First-principles data

monoclinic Pb4S3Te [Pm], substitutional antimony on the lead site (site 1 of 4), 1 in every 16 substituted / r2SCAN (remark: doubtful: it includes the strain energy of another functional's geometry) / energy of substitution 1.5 eV
monoclinic Cu2MgSiSSe3 [Cm] / HSE06 / calculated minimum vertical band gap 2.249 eV